formula, symmetry, case, theory, remark, work function [eV]
ZnGa₄Al₅, P2/m, "(110) surface, 8.1 Å thin film", GGA-PBEsol, -, 4.32
SnZnSeTe, -, "neutral zinc vacancy in a sheet, 36-site supercell", GGA-PBEsol, doubtful, 5.88